r2SCAN on HSE06 geometries predicts that substitutional Ti on the Ga site in GaN (charge 0, spin 1/2, about Cs symmetry, nucleus: Ga with 4 N at 1.94 to 1.96 Å, 3.16 Å from the atom with the most spin, mean of 2 alike) (remark: the isotropic part lacks core polarization; in a test radical the isotropic part was over 25% off the all-electron value) has an isotropic ⁶⁹Ga hyperfine coupling a of 83.5 MHz and an axial ⁶⁹Ga hyperfine coupling b (A∥ = a + 2b) of 1.93 MHz.